First-principles data

the reaction N2H4* → NH2NH* + H* on Ru(0001) precovered with 11.8 F per nm², 1.02 nm² cell by optB88-vdW//rev-vdW-DF2 (remark: not checked against measurements) → reaction energy for separately adsorbed reactants and products 1.16 eV
gaseous W(CO)3(NMe3), name: tricarbonyl(trimethylamine)tungsten by ωB97M-V//ωB97X-D3(BJ) (remark: not checked against measurements) → adiabatic ionization energy 6.56 eV
polar Pca2_1 Hf0.5Zr0.5O2(001) slab between the (110) faces of two tungsten electrodes shorted together, thickness 8 cation planes, ordered alloy, bcc W electrodes strained onto the film, abrupt single-domain, P with respect to cubic fluorite, top interface with its first electrode layer replaced by Mo, P directed toward the top by r2SCAN+rVV10 (remark: not checked against measurements) → ratio of the out-of-plane polarization in the middle of the film to that of the bulk 100 %
MoOCl4* → MoCl4* + O* on the Mo/Si-terminated (110) surface of tetragonal MoSi2 by harmonic transition-state theory on optB88-vdW//rev-vdW-DF2 (remark: the same calculation in rev-vdW-DF2 missed its lab check on barriers; it probably has a faster way to split) → log10 k_fwd (s⁻¹) at 200 °C 5.4, log10 k_fwd (s⁻¹) at 300 °C 6.7, log10 k_fwd (s⁻¹) at 400 °C 7.6, log10 of the reverse reaction rate per site in s⁻¹ at unit coverages and 300 °C -0.3, log10 of the probability of reaction per surface impingement from the gas at 300 °C 0.0